Calculated properties

crystal, space group, system, theory, remark, result
C₆H₁₂N₄O₈Sn, "P-1, triclinic", -, rVV10, -, ΔE_f -0.33 eV/atom
Sr₃RuFe₂Se₉, "P-3m1, trigonal", -, DFT (PBEsol), doubtful, ΔE_f -0.66 eV/atom
C₄Cl₃CoO₄Si, "R3, rhombohedral", -, DFT (r2SCAN), doubtful: it includes the strain energy of another functional's geometry, ΔE_f -0.91 eV/atom
Fe₂Mn₂Pd₃, "R3m, rhombohedral", -, hybrid DFT (HSE06), not the ground state, DOS within ~0.2 eV of E_F 0.390 states/eV per atom; spin polarization ratio near the Fermi energy -42.24 %; maximum spin magnetic moment on a single atom 4.024 μ_B
Ta₅VSi₄, "P4/m, tetragonal", -, DFT (r2SCAN), -, calculated density 11.63 g/cm^3; mean NN distance 2.503 angstrom; a 6.577 angstrom; cell length c 3.526 angstrom; average distance from the V site to its 4 nearest neighbors 2.538 angstrom
γ-tungsten oxide (W₁₈O₄₉), -, (001) in-plane biaxial strain of -0.75%, MS-PBEl, -, DOS within ~0.4 eV of E_F 0.184 states/eV per atom
K3SbO4, P-43n, -1.5% biaxial strain in the (001) plane, TPSSh, -, theoretical band gap 4.06 eV
Re₂GaC, "P-6m2, hexagonal", -, RPA@r2SCAN, -, ΔE_f 0.16 eV/atom
Fe₆C₃N₂, "R-3m, rhombohedral", -, DFT (r2SCAN), "doubtful: a missing or small moment may come from starting with too little spin, or none", calculated density 6.665 g/cm^3; mean NN distance 1.829 angstrom; a 3.170 angstrom; cell length c 34.29 angstrom; mean radius of the first coordination shell around the iron site 1.838 angstrom
Al₂NP, "Pmma, orthorhombic", -, HSEsol, "doubtful: the cells may differ in a second way, such as a distortion that only some of them made, so their differences needn't come from the stated change", "theoretical direct gap E_g,dir 1.083 eV"
Ti₄Co₂AgIn₄, "P2/m, monoclinic", (001) in-plane biaxial strain of -2.4%, SevenNet-l3i5 (machine-learned potential), -, E_strained − E_unstrained 8.865 meV atom⁻¹; half-trace of the in-plane stress tensor (compression negative) -3.376 GPa
RhCu7, P-6m2, at 2.5 GPa, DFT (PBEsol), -, cell volume per atom 12.8 Å3/atom
Mn₂SnAl, "P4/mmm, tetragonal", -, HSE03, -, DOS within ~0.2 eV of E_F 0.475 states/eV per atom; spin polarization ratio near the Fermi energy -48.84 %; maximum spin magnetic moment on a single atom 3.563 μ_B
Nb₃Cu₅, "P4/mmm, tetragonal", -, DFT (r2SCAN), -, cell volume per atom 14.0 Å3/atom
H5AsCl2, Imm2, -, HSE06+D3(BJ), -, ΔE_f -0.23 eV/atom
VFePd₄, "Cmmm, orthorhombic", -, DFT (r2SCAN), doubtful, ΔE_f -0.26 eV/atom